Calculations on a Br-on-O substitution in monoclinic HfO2 in #14 (charge +2, spin 1/2, on the O site with 3 Hf at a mean 2.08 Å, about C1 symmetry, nucleus: Hf with 7 O at 2.06 to 2.31 Å and 1 Br at 2.86 Å, 2.17 Å from the atom with the most spin) with HSE06 (remark: this charge is never the stable one; the isotropic part lacks core polarization) yield an isotropic ¹⁷⁷Hf hyperfine coupling a of -11.9 MHz and an axial ¹⁷⁷Hf hyperfine coupling b (A∥ = a + 2b) of -0.47 MHz.
Calculations on a Sb-on-Hf substitution in ordered Hf0.5Zr0.5O2 in #7 (polar orthorhombic phase, Hf and Zr in alternate (001) planes, charge 0, spin 1/2, about C1 symmetry, nucleus: Hf with 7 O at 2.06 to 2.26 Å, 3.69 Å from the atom with the most spin) with PBEsol on HSE06 geometries (remark: this charge is never the stable one; the isotropic part lacks core polarization) yield an isotropic ¹⁷⁷Hf hyperfine coupling a of 4.51 MHz and an axial ¹⁷⁷Hf hyperfine coupling b (A∥ = a + 2b) of 0.67 MHz.
With r2SCAN on HSE06 geometries, we obtain for the complex formed by an Al-on-Si substitution and an Y-on-Hf substitution in zircon-type HfSiO4 (charge -1, spin 1/2, about Cs symmetry, nucleus: Hf with 8 O at 2.11 to 2.27 Å, 4.27 Å from the atom with the most spin) (remark: the isotropic part lacks core polarization) an isotropic ¹⁷⁷Hf hyperfine coupling a of -1.62 MHz and an axial ¹⁷⁷Hf hyperfine coupling b (A∥ = a + 2b) of 0.17 MHz.